Simulation summary

Crystal, Functional, r(Ta–Br) of the reacting bond in the first reactant [Å], MBO of the reacting Ta–Br bond in reactant 1, Ta partial charge in the first reactant (Hirshfeld scheme) [e], Length of the Si-Si bond of the second reactant that undergoes reaction [Å], Mayer bond order for the Si-Si bond of the second reactant that undergoes reaction, "q(Si) (Hirshfeld, reacting atom of reactant 2) [e]"
reaction TaBr5(g) + Si2H6(g) → Ta(SiH3)Br4(g) + SiH3Br(g), ωB97X-D3(BJ), 2.46, 1.15, 0.48, 2.33, 0.95, 0.2